Relaxed structures from a DFT study of Sn on Al's site in InAlP2 (P-4m2)

They can include metastable forms and reference structures, such as a clean host or a free molecule. Learned potentials proposed many of the starting structures, and made any amorphous part.

A periodic cell (Al11In12P24Sn, charge +1), relaxed in DD-RSH-CAM:
48
Lattice="-4.0164 -8.0328 -5.6938 4.0164 -8.0328 5.6938 -8.0328 4.0164 5.6938" pbc="T T T"
Al -6.065 -6.03 -2.83
P -2.029 -12.051 -1.564
P -6.027 -8.034 -1.555
P -6.01 -4.017 -1.568
P -2.006 -8.13 -1.463
P -2.006 -3.916 -1.464
In -8.03 -8.037 0.006
In -4.064 -8.038 0.044
In -8.03 -4.067 -0.043
In -4.06 -4.015 0.047
P -0.11 -14.057 1.458
P -7.924 -2.009 1.463
P -4.021 -10.054 1.564
P -0.006 -10.052 1.561
P -8.031 -6.025 1.554
P -4.018 -6.026 1.572
P 0.003 -6.019 1.573
P -4.01 -1.993 1.563
P -0.003 -1.988 1.563
Al -6.029 -10.043 2.84
Al -2.016 -10.036 2.847
Al -10.039 -6.054 2.825
Sn -10.043 -2.007 2.84
Al -6.028 -6.021 2.85
Al -2.005 -6.019 2.853
Al -5.987 -2.005 2.882
Al -2.008 -2.011 2.857
P -6.024 -12.053 4.117
P -6.026 -8.034 4.123
P -1.996 -8.029 4.126
P 1.99 -8.03 4.129
P -6.021 -4.017 4.143
P -2.01 -4.016 4.137
P -6.023 0.008 4.141
In -8.039 -7.985 5.646
In -4.01 -7.986 5.651
In -0.005 -8.031 5.696
In -7.982 -4.011 5.739
In -4.008 -4.01 5.696
In -0.01 -4.015 5.695
In -7.981 0.005 5.739
P -4.019 -6.022 7.245
P -0.011 -6.024 7.24
P -4.018 -2.008 7.248
Al -6.027 -5.994 8.517
Al -2.012 -6.029 8.531
Al -6.016 -2.007 8.542
In -4.018 -4.06 11.336

A periodic cell (Al11In12P24Sn, net moment 1 μB), relaxed in DD-RSH-CAM:
48
Lattice="-4.0164 -8.0328 -5.6938 4.0164 -8.0328 5.6938 -8.0328 4.0164 5.6938" pbc="T T T"
Al -6.17 -6.041 -2.861
P -2.05 -12.045 -1.59
P -6.04 -8.029 -1.551
P -6.031 -4.035 -1.589
P -2.015 -8.099 -1.488
P -2.025 -3.94 -1.484
In -0.056 -12.034 -0.045
In -8.033 -8.03 0.018
In -4.051 -8.031 0.022
In -8.009 -4.039 -0.024
In -4.062 -4.009 0.02
P -0.293 -14.067 1.427
P -0.035 -10.06 1.539
P -0.011 -6.016 1.544
P -7.759 -2.007 1.455
P -3.935 -1.993 1.549
P -4.049 -10.052 1.558
P -8.018 -6.017 1.566
P -4.025 -6.019 1.559
P 0.027 -1.983 1.55
Sn -10.056 -2.001 2.686
Al -2.037 -10.047 2.835
Al 1.955 -10.034 2.831
Al -10.034 -6.028 2.833
Al -2.01 -6.012 2.838
Al 1.992 -6.023 2.836
Al -1.96 -2 2.849
Al -6.04 -10.049 2.865
Al -6.018 -6.026 2.867
Al -5.895 -1.999 2.866
P -2.006 -8.025 4.101
P 1.957 -8.034 4.103
P -6.013 -4.011 4.147
P -2.017 -4.011 4.133
P -6.042 -12.049 4.162
P -6.035 -8.04 4.158
P -6.022 0.003 4.153
In 3.954 -8.059 5.645
In -3.987 -8.011 5.667
In -0.024 -8.03 5.691
In -8.011 -4.014 5.71
In -4.012 -4.019 5.707
In -0.018 -4.02 5.692
In -8.015 0.013 5.711
P -0.122 -6.025 7.235
P -4.069 -6.032 7.253
P -4.024 -2.009 7.258
Al -2.078 -6.024 8.555

A periodic cell (Al11In12P24Sn, charge -1), relaxed in DD-RSH-CAM:
48
Lattice="-4.0164 -8.0328 -5.6938 4.0164 -8.0328 5.6938 -8.0328 4.0164 5.6938" pbc="T T T"
Al -6.287 -6.05 -2.847
P -2.068 -12.034 -1.611
P -6.041 -4.041 -1.592
P -6.041 -8.037 -1.536
P -2.019 -8.041 -1.541
P -2.037 -4.001 -1.546
In -0.094 -12.066 -0.037
In -4.02 -8.021 0.002
In -7.976 -3.992 0.03
In -4.04 -4.018 -0.009
In -0.02 -4.01 -0.021
In -8.018 -8.021 0.053
P -0.525 -14.069 1.399
P -0.066 -10.063 1.513
P -0.013 -6.018 1.521
P -7.552 -1.993 1.486
P -3.829 -2.001 1.535
P 0.069 -1.983 1.527
P -4.064 -10.045 1.559
P -7.986 -6.006 1.595
P -4.016 -6.02 1.562
Sn -10.072 -2.006 2.428
Al -2.05 -10.05 2.833
Al 1.905 -10.065 2.832
Al -10.019 -5.998 2.841
Al -1.998 -6.005 2.832
Al 1.978 -6.025 2.831
Al -1.891 -1.998 2.849
Al -6.034 -10.052 2.904
Al -5.991 -6.035 2.903
Al -5.754 -1.992 2.882
P -2.006 -8.017 4.091
P 1.929 -8.047 4.077
P -2.006 -4.009 4.143
P -6.043 -12.035 4.229
P -6.022 -8.053 4.211
P -5.98 -4.009 4.166
P -6 0.006 4.184
In -3.95 -8.039 5.711
In -0.03 -8.028 5.699
In 3.903 -8.032 5.655
In -8.036 -4.012 5.668
In -3.993 -4.031 5.735
In -0.01 -4.029 5.709
P -0.229 -6.028 7.249
P -4.104 -6.04 7.28
P -4.014 -2.012 7.282
Al -2.135 -6.011 8.605

A periodic cell (Al11In12P24Sn, net moment 1 μB), relaxed in DD-RSH-CAM:
48
Lattice="-4.0164 -8.0328 -5.6938 4.0164 -8.0328 5.6938 -8.0328 4.0164 5.6938" pbc="T T T"
Al -6.049 -6.025 -2.855
Sn -2.015 -6.02 -2.701
P -2.018 -12.103 -1.556
P -6.015 -8.029 -1.563
P -6.013 -4.024 -1.566
P -2.006 -8.294 -1.453
P -2.005 -3.753 -1.445
In -4.04 -8.067 0.031
In -8.031 -4.046 -0.029
In -4.042 -3.977 0.032
In 0.026 -3.975 0.036
P -0.083 -14.058 1.473
P -8.025 -6.035 1.541
P -4.003 -6.022 1.534
P 0 -6.026 1.521
P -7.96 -2.004 1.472
P -4.033 -10.067 1.574
P 0.007 -10.06 1.571
P -4.02 -1.979 1.577
P 0.016 -1.981 1.58
Al -6.045 -10.05 2.842
Al -2.01 -10.044 2.846
Al -10.025 -6.129 2.842
Al -6.015 -6.027 2.83
Al -1.993 -6.022 2.828
Al -1.999 -2.007 2.85
Al -6.016 -1.997 2.858
P -6.033 -12.052 4.132
P -6.024 -8.035 4.121
P -1.998 -8.026 4.117
P 1.992 -7.977 4.135
P -6.023 -4.018 4.123
P -2.002 -4.019 4.125
P -6.036 0.009 4.137
In -8.033 -8.007 5.664
In -4.011 -8 5.661
In -0.005 -8.027 5.689
In -7.999 -4.052 5.717
In -4.009 -4.014 5.674
In -0.001 -4.021 5.69
In -4.011 -0.003 5.677
P -4.026 -6.014 7.236
P -0.021 -6.025 7.246
P -4.023 -2.01 7.224
Al -2.024 -6.022 8.533
Al -6.024 -5.921 8.537
Al -6.028 -2.007 8.525
In -4.026 -4.042 11.361
